r2SCAN+rVV10 gives the reaction O-H* + O-AlMe(OiPr)* → (O)2Al(OiPr)* + CH4 (later ligand exchange; following O-H* + AlMe2(OiPr) → O-AlMe(OiPr)* + CH4; the grafted Al is bonded to one O and one OH of the surface) on hydroxylated h-La2O3(0001) with 10.0 OH/nm² (1.20 nm² cell) (remark: may be largely strain) a new Al-O bond length in the product of 1.75 Å.